Simulation summary

When a bilayer of α-In2Se3 (fourfold side down) on α-In2Se3 (fourfold side up) in AcBbA AbBcA stacking (+4% in-plane biaxial strain, sites labeled bottom to top, uppercase for anions and lowercase for cations) is calculated with r2SCAN+rVV10 (remark: not checked against measurements), the energy relative to AcBbA BcCaB stacking is 114.60 meV per unit cell and the interlayer spacing between the facing atomic planes is 3.969 Å. We ran rev-vdW-DF2 on r2SCAN+rVV10 geometries on one triplet O2 molecule in amorphous SiBCN with 8% H (modelled as Si28B24N54C8H10) (remark: not checked against measurements; the glass is a bond-switching model; the search can miss sites where the gas takes an electron or reacts; for the intact gas, which may also react with the glass; may be too low, as a cell with no path isn't counted; in some cells counted from a lower form of the glass, or another electronic state may be lower, or the gas reacts beyond the saddle, or the gas is partly an ion, which semilocal DFT favours, or some of the gas's spin passes to the glass) and found that its barrier to diffusion (highest point of the easiest path through the glass, relative to the lowest site, median over 4 cells) is 1.48 eV. When a free-standing (110) film of 6 cation layers cut from rutile (P42/mnm) GeO2 (bare) is calculated with r2SCAN+rVV10 (remark: not checked against measurements; the k-mesh can miss a band edge), the ionisation energy (mean of both faces) is 8.21 eV, the electron affinity (mean of both faces) is 6.05 eV and the computed band gap (counting any surface states) is 2.2 eV. When the aqueous reaction H2O + H16O2Si10 (SMILES O[Si]1(O)[SiH]2[SiH2][SiH]3[SiH2][SiH]([SiH2]2)[SiH2][SiH]1[SiH2]3) → H18O3Si10 (SMILES O[Si](O)(O)[SiH]1[SiH2][SiH]2[SiH2][SiH2][SiH2][SiH]([SiH2]2)[SiH2]1) (undissociated solutes at 1 mol L⁻¹ in pure water, no explicit solvent molecules) is calculated with r2SCAN-D4/SMD//B3LYP-D4 (remark: checked against only a few measurements), the Gibbs energy of reaction at 25 °C is -73.4 kJ/mol. When wurtzite Al0.67Sc0.33N alloyed with B at 16.7% of the cation sites ((0001)-oriented film at 0% biaxial strain, single Al24Sc16B8N48 special quasirandom structure) is calculated with r2SCAN+rVV10 (remark: this method missed its lab check), the optical permittivity perpendicular to c is 5.30 and the optical permittivity along c is 5.40. When In(NMe2)3 adsorbed on hydroxylated bixbyite In2O3(111), with 3.4 bridging OH per nm² (coverage 0.56 per nm², intact) is calculated with rev-vdW-DF2//r2SCAN+rVV10 (remark: not checked against measurements; counts from the monomer, though the vapour can be largely dimers; at best metastable, as a reacted form is lower in r2SCAN+rVV10; a bond of the surface opens), the adsorption energy (negative if bound) is -2.63 eV. When the Σ19 (32-50) twin boundary in WC-type TaN is calculated with r²SCAN (remark: not checked against measurements; a lower structure may exist), the grain boundary energy is 2.168 J/m² and the excess volume per area is 0.21 Å. We ran r2SCAN + T-matrix and Boltzmann transport on a molybdenum dopant on a gallium site in zinc-blende gallium phosphide (1×10²⁰ cm⁻³ of defects in the -1 charge state, neglecting phonon-carrier scattering) (remark: this method missed its lab check on dopants that give free carriers; the defect's scattering is probably a little low) and found that its lattice thermal conductivity at 300 K (with only the defect's force-constant change) is 82.2 W/(m K). We ran LAK on r2SCAN geometries on a Ga atom (with a share of the trapped electrons; neighbours O at 1.85, 1.85 and 1.87 Å; nearest metal In at 2.57 Å; 2.69 Å from the defect) at interstitial H (charge -1; as a hydroxyl; nearest metals Zn at 2.4 Å, Zn at 2.6 Å, Ga at 2.7 Å, In at 2.8 Å and In at 2.8 Å) in amorphous In-Ga-Zn oxide (In:Ga:Zn = 4:2:3) (remark: such values missed their lab check; a learned potential made the glass; metals trap two of the electrons, and in HSE06 such forms are almost never as stable as charge +1; the sign means little, as η is near 1) and found that its quadrupole coupling C_Q of ⁷¹Ga is 7.9 MHz and its field-gradient asymmetry η is 0.93. We ran RPBE-D3//r2SCAN+rVV10 on HCOOH/a-Al2O3 with 7.2 surface OH groups per nm² (coverage 0.90 per nm², reacted: split into CHO2 (on Al) and H (on O), 1 O-H bond opened) (remark: not checked against measurements; one small patch, and a learned potential made the glass; the surface is metastable, as it has a lower form; other products may be lower) and found that its reactive adsorption energy from the gas (negative if exothermic) is -1.11 eV. We ran r2SCAN+rVV10 on Y,Ti-codoped m-HfO2 (P21/c), 12.5% Y and 6.25% Ti per cation site, compensating V_O on 3.12% of O sites (stress-free, Hf26Y4Ti2O62 SQS supercell, one configuration) (remark: not checked against measurements) and found that its Hill bulk modulus is 165 GPa and its Hill shear modulus is 90 GPa. We ran PBEsol + Boltzmann transport with a constant relaxation time on monoclinic niobium triselenide [P21/m, monoclinic] (r2SCAN-optimized geometry with lattice parameters b < a < c) (remark: the same calculation in r2SCAN missed its lab check on Hall coefficients for a constant mean free path; without dispersion, so weakly bound layers or chains may lie too far apart; so anisotropic that a polycrystal's value can lie far from the mean; numerically unsure, as it hardly conducts in one direction) and found that its ordinary weak-field Hall coefficient at 295 K (negative if electron-like) (averaged over directions) is -23.7 ×10⁻¹⁰ m³/C. We ran r²SCAN on an O atom (bonded to 3 In and 1 Ga; 3.90 Å from the defect) at interstitial H (charge -1; as a hydroxyl; nearest metals Ga at 2.4 Å, Ga at 2.5 Å, In at 2.7 Å, In at 2.7 Å and Ga at 2.7 Å) in indium gallium oxide (amorphous, 1 In per 1 Ga) (remark: not checked against measurements; a learned potential made the glass; metals trap two of the electrons, and in HSE06 such forms are almost never as stable as charge +1; includes a lasting rearrangement of the glass; without the cell's charged background, about 0.2 eV higher per unit of positive charge; with the core hole its sign may differ) and found that its initial-state O 1s binding-energy shift (relative to its element's mean in the defect-free film) is 0.14 eV and its initial-state O 1s binding-energy shift (relative to the same atom without the defect) is 0.13 eV. When the reaction O-H* + HfCpCl3 → O-HfCl3* + CpH (HfCpCl3 = trichloro(cyclopentadienyl)hafnium) on TiN(111) covered by a complete O layer continuing the N sublattice, with H on one third of the O atoms (simulation cell cross-section 0.93 nm²) is calculated with r2SCAN+rVV10 (remark: not checked against measurements), the reaction energy (from the separated reactants to the adsorbed products) is -1.46 eV, the reaction energy (from the separated reactants to the separated products) is -1.06 eV and the desorption energy of the gaseous product is 0.40 eV. When interstitial hydrogen adjacent to interstitial hydrogen in monoclinic hafnium oxide (charge 0, C1 symmetry, local vibrational mode: the highest of 4, mainly a stretch of H-H) is calculated with RPBE at r2SCAN's lattice, the harmonic wavenumber is 4204 cm-1. We ran GGA-PBEsol on ZB ZnO containing 4.17% magnesium (cation basis) (stress-free, Zn46Mg2O48 SQS supercell, one configuration) (remark: not checked against measurements) and found that its lattice constant a is 4.548 Å. When the reaction O-H* + Hf(NMe2)4 → O-Hf(NMe2)3* + HNMe2 (Hf(NMe2)4 = tetrakis(dimethylamido)hafnium) at a full inhibitor layer of ethanol (bound by EtOH + OH* → C2H5O* + H2O; 3.4 per nm²) on amorphous MoO3 with 4.1 × 10¹⁴ OH/cm² (model of Mo native oxide) (A = 1.46 nm², P = 10 Pa) is calculated with transition-state theory on rev-vdW-DF2//r2SCAN+rVV10 (remark: not checked against measurements; from a constrained structure, not a true saddle; may be too low, as electrons probably enter the slab's coarsely sampled conduction band; one patch of a glass that a learned potential made; with estimated vibrations), the log10 of the rate constant of the reaction from the adsorbed state in s⁻¹ (250 °C) is 7.7. We ran ωB97X-D3(BJ) on the gas-phase reaction MoOCl4 + HOSiH2OSiH2OH → Mo(OSiH2OSiH2OH)(OH)Cl4 (second reactant: a molecular model of a pair of neighbouring silanols; surface modeled: silica) and found that its reaction entropy at 298 K and 1 bar is -204.7 J/(mol K) and its zero-point contribution to the reaction enthalpy is 5.4 kJ/mol. We ran GGA-PBEsol on orthorhombic ScRuSi (remark: not checked against measurements) and found that its product ρλ of resistivity and mean free path (constant mean free path, along a) is 22.4 ×10⁻¹⁶ Ω m², its product ρλ of resistivity and mean free path (constant mean free path, along b) is 9.81 ×10⁻¹⁶ Ω m², its product ρλ of resistivity and mean free path (constant mean free path, along c) is 13.2 ×10⁻¹⁶ Ω m² and its product ρλ of resistivity and mean free path (constant mean free path, averaged over directions) is 13.5 ×10⁻¹⁶ Ω m². We ran CCSD(T)//ωB97X-D3(BJ) on the gas-phase dissociative ionization e⁻ + BH2(OtBu) → BH(OtBu) + H⁺ + 2 e⁻ (remark: not checked against measurements) and found that its thermochemical threshold energy at 0 K is 17.99 eV. When the electron-attachment-induced fragmentation of vapor-phase CHF2CF2 into C2F4⁻ and neutral H (parent molecule: 1,1,2,2-tetrafluoroethyl radical) is calculated with PBE0-D3(BJ)//ωB97X-D3(BJ) (remark: not checked against measurements), the thermochemical threshold energy at 0 K is 2.16 eV. When the gas-phase dissociation BH(NMe3) → B(NMe3) + H is calculated with CCSD(T)//ωB97X-D3(BJ) (remark: not checked against measurements; a ground state's spin is unsure), the bond dissociation energy at 0 K is 3.64 eV. When subsurface C_i in WSi2(112) (tetragonal, Si termination) (1.2 C/nm², most stable site at a depth of 2.15–4.3 Å) is calculated with rev-vdW-DF2 (remark: a host atom moved far off its site), the height of C above the clean surface's top atoms is -2.92 Å, the distance from C to the nearest Si is 1.84 Å, the distance from C to the nearest W is 2.20 Å and the Bader charge of C is -1.93 e. When a Si atom (in a molecule with no bond to the surface; bonded to N and 3 C) of intact adsorbed SiMe3(NMe2) on amorphous SiO2 surface with OH at an areal density of 4.1 nm⁻² (0.69 nm⁻² coverage) is calculated with r2SCAN ΔSCF on r2SCAN+rVV10 geometries (remark: not checked against measurements; one small patch, and a learned potential made the glass; the surface is metastable, as it has a lower form), the core-level Si 2p3/2 binding-energy shift (relative to Si bonded to N and 3 C in gaseous SiMe3(NMe2)) is 0.13 eV, the initial-state part of the Si 2p3/2 shift (relative to Si bonded to N and 3 C in gaseous SiMe3(NMe2)) is 0.78 eV and the final-state (screening) part of the Si 2p3/2 shift (relative to Si bonded to N and 3 C in gaseous SiMe3(NMe2)) is -0.65 eV. When an unsupported nanowire of diameter 0.44 nm with its axis along [110], made of cubic rhodium [Fm-3m, cubic] (3-atom repeat unit) is calculated with r²SCAN, the share of the bulk's bonds lost in the ideal cut (bonds of up to 3.23 Å) is 56 % and the share of undercoordinated atoms in the ideal cut is 100 %. When a Ga atom (neighbours O at 1.82, 1.86, 1.87 and 1.87 Å; nearest metal Ga at 2.85 Å; 4.71 Å from the defect) at an O vacancy (charge +1; the missing O was bonded to 1 In, 1 Ga and 1 Zn; nearest metals Zn at 1.9 Å, In at 2.1 Å, Ga at 2.1 Å, Ga at 3.1 Å and Zn at 3.7 Å) in low-density amorphous InGaZnO4 (4.75 g/cm³) is calculated with HSE06 on r2SCAN geometries (remark: not checked against measurements; a learned potential made the glass; this method's Ga and In couplings were 30 to 70% too small in two measured radicals; the isotropic part lacks core polarization; this form is never the stable one in HSE06), the isotropic ⁶⁹Ga hyperfine coupling is 40.7 MHz, the principal ⁶⁹Ga hyperfine value (smallest in size) is 37.3 MHz, the principal ⁶⁹Ga hyperfine value (middle in size) is 37.6 MHz and the principal ⁶⁹Ga hyperfine value (largest in size) is 47.2 MHz. When a free-standing (001) film of 6 cation layers cut from brookite (Pbca) TiO2 (indexed on a 9.2 × 5.4 × 5.1 Å cell, with 7 H2O taken up on each face per 50 Å² cell) is calculated with LDA on r2SCAN+rVV10 geometries (remark: not checked against measurements; these methods wrongly put other TiO2 phases below rutile), the energy relative to the bulk rutile (P42/mnm) phase and free H2O at 0 K is -443.8 meV per cation and the energy of the crystal that it was cut from relative to the bulk rutile (P42/mnm) phase is -31.7 meV per cation. When orthorhombic ZrAu4 [Pnma, orthorhombic] (r2SCAN-optimized geometry with lattice parameters b < a < c) is calculated with PBEsol + Boltzmann transport with a constant mean free path (remark: not checked against measurements), the transverse orbital magnetoresistance Δρ/ρ (averaged over three axes, with field times mean free path at 100 T nm) is 2.2 %, the transverse orbital magnetoresistance Δρ/ρ (averaged over three axes, with field times mean free path at 1000 T nm) is 51 %, the longitudinal orbital magnetoresistance Δρ/ρ (averaged over three axes, with field times mean free path at 100 T nm) is 1.2 % and the longitudinal orbital magnetoresistance Δρ/ρ (averaged over three axes, with field times mean free path at 1000 T nm) is 21 %. When gaseous BBr3 (name: boron tribromide) is calculated with ωB97X-D3(BJ), the zero-point energy is 0.168 eV. When the surface reaction BHCl2_ads → BHCl_ads + Cl_ads on single-crystal Ru(0001) is calculated with r2SCAN+rVV10//rev-vdW-DF2 (remark: not checked against measurements), the reaction energy (each species adsorbed separately) is -0.86 eV. We ran PBEsol on rescaled r2SCAN geometries on a free-standing 0.66 nm thick (100) film of CoSi [P213] (12 atomic layers, both faces Co/Si-terminated and cut 0.87 Å above the next Co/Si layer, with 5.2 H atoms/nm² adsorbed in an ordered layer on the top face, 300 K, current along the less conductive in-plane <100> axis) (remark: not checked against measurements) and found that its ballistic conductance per width is 2.94 G₀/nm, its ballistic conductance per cross-sectional area is 0.346 ×10¹⁵ S/m², its ratio to the bulk's ballistic conductance per area is 4.57, its ratio to the bulk's conductivity (at the same constant relaxation time) is 3.19 and its share of the ballistic conductance in the majority spin channel is 44 %. When an O atom (neighbours Ga at 1.82 Å (which has 3 O), Ga at 1.93 Å (5 O), Ga at 1.96 Å (6 O); 3.02 Å from the defect) at an O vacancy (charge +1; the missing O was bonded to 2 Ga; nearest metals Ga at 1.8 Å, Ga at 1.9 Å, Ga at 2.6 Å, Ga at 3.6 Å and Ga at 3.6 Å) in amorphous form of Ga2O3 is calculated with r²SCAN (remark: a learned potential made the glass; the structure isn't a minimum in HSE06; this form is never the stable one in HSE06), the net s spin on the atom (in its PAW sphere) is 0.004 electrons and the net p spin on the atom (in its PAW sphere) is 0.105 electrons.